## Nb₂Zn₃Ga₃ (space group Pmmm)
DFT (r2SCAN) results
plasma frequency ω_p: 5.13 eV
square root of the mean-square Fermi velocity: 7.07 ×10⁵ m/s
figure of merit ρ_0λ: 14.9 ×10⁻¹⁶ Ω m²
ω_p,min: 5.02 eV
ω_p,max: 5.32 eV
ρ × λ (best axis): 14.2 ×10⁻¹⁶ Ω m²

## Na3TaSe2S2 (space group Fmm2)
r2SCAN+rVV10 results
hole effective mass along the c axis: 0.64 m₀
m_h* (∥ b): 0.64 m₀
effective mass of holes in the a direction: 1.8 m₀

## Y2Pd3Ag4 (space group C2/m)
DFT (r2SCAN) results
Fermi-level density of states: 0.41 per eV per atom

## BN2S2OF7 (space group P21/m)
r2SCAN+rVV10 shifted to the HSE06 gap results
energy at which direct absorption first reaches 1 per micrometre: 7.74 eV
calculated excess of the optical onset over the energy gap: 0.22 eV
energy at which direct absorption first reaches 10 per micrometre: 8.04 eV
direct contribution to the absorption coefficient at 589 nm: 0.00 per μm
ideal solar cell efficiency for a 0.5 μm thick absorber with direct absorption only: 0.0 %

## KLiSb₂Cl₈ (space group P-1)
r2SCAN+rVV10 results
mean energy of the filled chlorine 3p states measured from the valence band edge: -1.97 eV

## Y₁₀RhCd₃ (space group P6₃/mmc)
DFT (r2SCAN) results
shear modulus: 25.5 GPa
modulus of elasticity: 66.0 GPa
Poisson ratio: 0.29
density: 5.53 g/cm³
inverse volume compressibility: 53.4 GPa
universal elastic anisotropy (A_U): 0.28

## Ag₄SCl₂ (space group P2₁/m)
r2SCAN+rVV10 shifted to the HSE06 gap results
calculated excess of the optical onset over the energy gap: 0.46 eV
energy at which direct absorption first reaches 10 per micrometre: 2.81 eV
direct contribution to the absorption coefficient at 589 nm: 1.4 per μm
ideal solar cell efficiency for a 0.5 μm thick absorber with direct absorption only: 14.8 %

## Rb₂Ag₂SnCl₆ (space group C2/m)
r2SCAN+rVV10 results
effective mass of electrons at an angle of 22° to the normal of the ab plane: 0.45 m₀
electron effective mass m_e* along the b direction: 0.58 m₀
electron effective mass at 2° from [10−1]: 0.89 m₀

## NdOs₄P₁₂ (space group Im-3)
DFT (r2SCAN) results
Fermi-level density of states: 0.28 per eV per atom

## Li2MnOF3 (space group P41)
r2SCAN+U results
magnitude of the O quadrupole coupling constant: 4.53 MHz
highest NQR transition frequency for O: 1.25 MHz

## LuNiGe₂ (space group Cmcm)
DFT (r2SCAN) results
reflectivity for light of wavelength 450 nm: 47 %
reflectivity for light of wavelength 550 nm: 49 %
reflectivity for light of wavelength 633 nm: 48 %
reflectivity for light of wavelength 650 nm: 48 %

## Y₂PtAu₃Ga₄ (space group P-4m2)
DFT (r2SCAN) results
shear modulus: 26.0 GPa
modulus of elasticity: 72.6 GPa
Poisson ratio: 0.39
density: 10.7 g/cm³
inverse volume compressibility: 113 GPa
universal elastic anisotropy (A_U): 1.1

## LaMgNiGe₂ (space group P4/nmm)
DFT (r2SCAN) results
formation energy: -0.72 eV/atom

## Ni2SbSe3 (space group R-3m)
r2SCAN+rVV10 results
magnetic moment per atom: 0.00 μB per atom

## Fe₃AuO (space group Cmcm)
DFT (r2SCAN) results
bulk modulus B: 161 GPa

## C₇H₃N₂O₆Rb (space group C2/c)
r2SCAN+rVV10 results
remark: elastically unstable
density: 2.17 g/cm³